First-principles data

formula & symmetry & functional & remark & result \\
\hline
MgIn2TiO6 & R3 & HSE06 & - & calculated minimum direct band gap 4.36 eV; calculated E_g (with SOC) 4.34 eV \\
SrMnO2Br & Cmcm & HSE06 & - & calculated minimum direct band gap 4.90 eV \\
InCrTeO6 & P-31c & HSE06 & - & calculated minimum direct band gap 3.17 eV; calculated E_g (with SOC) 2.97 eV \\
Cs2(NH3)H2 & Cm & HSE06 & - & calculated minimum direct band gap 3.98 eV; calculated E_g (with SOC) 3.91 eV \\
SrNpTiO6 & P-31c & HSE06 & - & calculated minimum direct band gap 3.78 eV \\
C2H3O3PPb & R-3 & HSE06 & - & calculated minimum direct band gap 5.11 eV; calculated E_g (with SOC) 5.00 eV; calculated minimum vertical band gap in the presence of SOC 5.00 eV \\
Co(N2H5)2(SO4)2 & P-1 & r2SCAN+U+rVV10 & - & calculated minimum direct band gap 3.67 eV \\
Nd2W2O7(TeO3)2 & P-1 & HSE06 & 4f levels left out & calculated minimum direct band gap 4.69 eV; calculated E_g (with SOC) 4.51 eV; calculated minimum vertical band gap in the presence of SOC 4.63 eV \\